Simulation summary

formula & symmetry & system & method & result \\
\hline
Li2TaNbO6 & R3 & -4.5% uniaxial strain along [11-20], other dimensions held & GGA-PBEsol & mean nearest-neighbour (NN) spacing 1.903 Å; minimum distance from O to its nearest neighbors 1.875 Å; distance from O to its farthest first-shell neighbor 2.246 Å \\
MoSSe & - & 2D slab, +2% in-plane uniaxial strain perpendicular to the shortest lattice vector & GGA-PBEsol & mean nearest-neighbour (NN) spacing 2.435 Å; separation of the outermost nuclei along the surface normal 3.206 Å; minimum distance from S to its nearest neighbors 2.398 Å; distance from S to its farthest first-shell neighbor 2.413 Å; in-plane strain perpendicular to the loading direction -0.415 % \\
RhCo3 & Cmmm & +1.6% biaxial strain in the (010) plane, other dimensions held & GGA-PBE & mean nearest-neighbour (NN) spacing 2.577 Å; minimum distance from Co to its nearest neighbors 2.577 Å; distance from Co to its farthest first-shell neighbor 2.627 Å \\
Sr$_{2}$CoMnO$_{5}$ & P4/mmm & +2.4% uniaxial deformation along [001], cell otherwise fixed & GGA-PBE & mean nearest-neighbour (NN) spacing 2.085 Å; minimum distance from O to its nearest neighbors 1.882 Å; distance from O to its farthest first-shell neighbor 1.995 Å \\
In$_{3}$AuP$_{4}$ & Pmmm & using the In$_{3}$GaP$_{4}$ cell parameters & GGA-PBEsol & mean nearest-neighbour (NN) spacing 2.706 Å; ⟨d⟩ from the Au site to its 8 NNs 2.636 Å \\
Ni$_{3}$Fe & Pmmn & [100], [001] shear strain component = +3% & GGA-PBEsol & mean nearest-neighbour (NN) spacing 2.427 Å; minimum distance from Fe to its nearest neighbors 2.426 Å; distance from Fe to its farthest first-shell neighbor 2.504 Å \\
Cd$_{2}$STe & P3m1 & (0001) in-plane biaxial strain of +3%, no out-of-plane cell relaxation & GGA-PBEsol & mean nearest-neighbour (NN) spacing 2.641 Å; minimum distance from Te to its nearest neighbors 2.800 Å; distance from Te to its farthest first-shell neighbor 2.852 Å \\
full-Heusler Co$_{2}$FeAl & - & +1.5% uniaxial deformation along [001], cell otherwise fixed & GGA-PBE & mean nearest-neighbour (NN) spacing 2.485 Å; minimum distance from Co to its nearest neighbors 2.485 Å; distance from Co to its farthest first-shell neighbor 2.485 Å \\
Mo$_{2}$SSe$_{3}$ & P3m1 & (0001) in-plane biaxial strain of +1.5%, no out-of-plane cell relaxation & PBE+D3(BJ) & mean nearest-neighbour (NN) spacing 2.497 Å; minimum distance from Mo to its nearest neighbors 2.425 Å; distance from Mo to its farthest first-shell neighbor 2.541 Å \\
SnCdO$_{2}$ & - & 2D slab & GGA-PBE & mean nearest-neighbour (NN) spacing 2.220 Å; separation of the outermost nuclei along the surface normal 1.737 Å; lattice parameter a 4.141 Å; ⟨d⟩ from the Cd site to its 4 NNs 2.191 Å \\
Mo$_{3}$C$_{2}$ & P6$_{3}$/mmc & using the Ti$_{3}$C$_{2}$ cell parameters & r²SCAN & mean nearest-neighbour (NN) spacing 2.111 Å; mean first-shell distance at the Mo site 2.154 Å \\
tetragonal In$_{2}$S$_{3}$ & - & (001) in-plane biaxial strain of -1.5%, no out-of-plane cell relaxation & LDA & mean nearest-neighbour (NN) spacing 2.480 Å; minimum distance from In to its nearest neighbors 2.436 Å; distance from In to its farthest first-shell neighbor 2.640 Å \\
NbWS$_{2}$Te$_{2}$ & P-6m2 & [11-20], [1-100] shear strain component = +5.4% & PBE+D3(BJ) & mean nearest-neighbour (NN) spacing 2.585 Å; minimum distance from S to its nearest neighbors 2.464 Å; distance from S to its farthest first-shell neighbor 2.506 Å \\
LiAlS$_{2}$ & R3m & using the LiGaS$_{2}$ cell parameters & GGA-PBE & mean nearest-neighbour (NN) spacing 2.251 Å; ⟨d⟩ from the Al site to its 4 NNs 2.342 Å \\
Fe$_{4}$Co$_{2}$PtNi & Amm2 & -3.6% uniaxial deformation along [100], cell otherwise fixed & GGA-PBEsol & mean nearest-neighbour (NN) spacing 2.398 Å; minimum distance from Co to its nearest neighbors 2.361 Å; distance from Co to its farthest first-shell neighbor 2.855 Å \\
HfZr$_{3}$S$_{2}$Se$_{6}$ & Pm & +3% uniaxial deformation along [010], cell otherwise fixed & PBE+D3(BJ) & mean nearest-neighbour (NN) spacing 2.617 Å; minimum distance from Hf to its nearest neighbors 2.554 Å; distance from Hf to its farthest first-shell neighbor 2.706 Å \\
Al$_{5}$P$_{2}$As$_{3}$ & I-4m2 & +2% uniaxial deformation along [100], cell otherwise fixed & GGA-PBEsol & mean nearest-neighbour (NN) spacing 2.424 Å; minimum distance from P to its nearest neighbors 2.398 Å; distance from P to its farthest first-shell neighbor 2.413 Å \\
In$_{3}$Ga$_{3}$P$_{4}$Sb$_{2}$ & Cm & using the In$_{3}$Ga$_{3}$As$_{4}$Sb$_{2}$ cell parameters & GGA-PBEsol & mean nearest-neighbour (NN) spacing 2.509 Å; ⟨d⟩ from the P site to its 4 NNs 2.554 Å \\
Au$_{2}$AlGaSe$_{2}$Te$_{2}$ & - & 2D slab & GGA-PBEsol & mean nearest-neighbour (NN) spacing 2.529 Å; separation of the outermost nuclei along the surface normal 5.296 Å; lattice parameter a 3.853 Å; lattice parameter b 6.834 Å; ⟨d⟩ from the Au site to its 4 NNs 2.663 Å \\
Cs3RbCl4 & Cmmm & +2% uniaxial strain along [010], other dimensions held & GGA-PBE & mean nearest-neighbour (NN) spacing 3.582 Å; minimum distance from Cl to its nearest neighbors 3.563 Å; distance from Cl to its farthest first-shell neighbor 4.316 Å \\
NaGaSe2 & Ibam & on the lattice of InGaSe2 & GGA-PBEsol & mean nearest-neighbour (NN) spacing 2.698 Å; mean first-shell distance at the Na site 3.198 Å \\
WZ AlAs & - & (0001) in-plane biaxial strain of +3%, no out-of-plane cell relaxation & GGA-PBE & mean nearest-neighbour (NN) spacing 2.515 Å; minimum distance from As to its nearest neighbors 2.515 Å; distance from As to its farthest first-shell neighbor 2.537 Å \\
Mg$_{3}$Zn$_{5}$O$_{8}$ & Imm2 & (010) in-plane biaxial strain of +1.5%, no out-of-plane cell relaxation & GGA-PBE & mean nearest-neighbour (NN) spacing 1.991 Å; minimum distance from O to its nearest neighbors 1.984 Å; distance from O to its farthest first-shell neighbor 2.077 Å \\
ZnZrO$_{2}$Se & P4/mmm & using the CdZrO$_{2}$Se cell parameters & GGA-PBEsol & mean nearest-neighbour (NN) spacing 2.334 Å; ⟨d⟩ from the Zn site to its 4 NNs 2.840 Å \\
TlBr & Fm-3m & using the TlI cell parameters & GGA-PBE & mean nearest-neighbour (NN) spacing 3.555 Å; ⟨d⟩ from the Br site to its 6 NNs 3.555 Å \\
HfTaTe$_{4}$ & - & 2D slab, isotropic in-plane strain of +2% & GGA-PBE & mean nearest-neighbour (NN) spacing 2.847 Å; separation of the outermost nuclei along the surface normal 3.567 Å; minimum distance from Hf to its nearest neighbors 2.889 Å; distance from Hf to its farthest first-shell neighbor 2.891 Å \\
MgAg$_{2}$In & Fm-3m & using the LiAg$_{2}$In cell parameters & GGA-PBEsol & mean nearest-neighbour (NN) spacing 2.817 Å; ⟨d⟩ from the Mg site to its 8 NNs 2.817 Å \\
Si$_{2}$AsP & - & 2D slab, isotropic in-plane strain of -1% & GGA-PBE & mean nearest-neighbour (NN) spacing 2.305 Å; separation of the outermost nuclei along the surface normal 4.835 Å; minimum distance from Si to its nearest neighbors 2.265 Å; distance from Si to its farthest first-shell neighbor 2.426 Å \\
MnP-type PtSi & - & [001], [100] shear strain component = +1.5% & GGA-PBE & mean nearest-neighbour (NN) spacing 2.437 Å; minimum distance from Si to its nearest neighbors 2.423 Å; distance from Si to its farthest first-shell neighbor 2.893 Å \\
PtCu & I41/amd & on the lattice of NiCu & GGA-PBE & mean nearest-neighbour (NN) spacing 2.518 Å; ⟨d⟩ from the Pt site to its 12 NNs 2.523 Å \\
orthorhombic perovskite lanthanum chromite & - & lattice parameters set to YCrO$_3$ values & GGA-PBE & mean nearest-neighbour (NN) spacing 2.025 Å; ⟨d⟩ from the La site to its 8 NNs 2.519 Å \\
Ta$_{2}$Cr$_{3}$NbC$_{6}$ & Pmmm & +1.5% uniaxial deformation along [010], cell otherwise fixed & GGA-PBEsol & mean nearest-neighbour (NN) spacing 2.158 Å; minimum distance from Nb to its nearest neighbors 2.169 Å; distance from Nb to its farthest first-shell neighbor 2.177 Å \\